Simulation summary

[rev-vdW-DF2] transition state for inward diffusion of S at TiSi(210) with mixed Si/Ti termination, axes b < c < a, 1.0 S atoms/nm², between its most stable site on the surface and that up to 2.15 Å deep (remark: the saddle leads to a state with a displaced host atom): maximum host-atom displacement = 1.30 Å, deformation energy E_def of the host lattice = 2.67 eV
[rev-vdW-DF2] interstitial P in the subsurface of Si-terminated IrSi(011), axes b < a < c, 1.3 P atoms/nm², most stable site 2.15 to 4.3 Å deep (remark: a whole plane shifted sideways, so it may depend on the slab's size): maximum host-atom displacement = 0.93 Å, deformation energy E_def of the host lattice = 3.26 eV
[rev-vdW-DF2] subsurface O interstitial in Si-terminated C49-TiSi2(021), axes a < c < b, the most weakly bound atom of an adsorbed layer of 4.9 O atoms/nm² (4 per cell), with the others left on the surface, most stable site 2.37 to 4.73 Å deep (remark: the real surface would probably be partly covered by its own adatoms): largest O-induced displacement of a host atom (all O atoms in the cell combined) = 0.40 Å, total strain energy of the substrate in the simulation cell, arising from all its O atoms = 2.25 eV
[rev-vdW-DF2] subsurface interstitial O under the N-terminated ε-TaN(10-11) surface, the most weakly bound atom of an adsorbed layer of 9.5 O atoms/nm² (8 per cell), with the others left on the surface, most stable site 2.15 to 4.3 Å deep (remark: the layer reconstructs the surface, and other reconstructions may be lower; a whole plane shifted sideways, so it may depend on the slab's size; metastable, as a structure with a displaced host atom lies lower): largest O-induced displacement of a host atom (all O atoms in the cell combined) = 0.86 Å, total strain energy of the substrate in the simulation cell, arising from all its O atoms = 10.93 eV
[rev-vdW-DF2] atomic P on the Si-terminated Mo3Si(110) surface, 1.5 P atoms/nm², most stable site: maximum host-atom displacement = 0.08 Å, deformation energy E_def of the host lattice = 0.07 eV
[rev-vdW-DF2] subsurface B_i beneath Ni/Si-terminated NiSi(010), axes b < a < c, 1.7 B atoms/nm², most stable site up to 2.15 Å deep (remark: a host atom moved far off its site; metastable, as a structure with a displaced host atom lies over 1 eV lower): maximum host-atom displacement = 1.40 Å, deformation energy E_def of the host lattice = 1.94 eV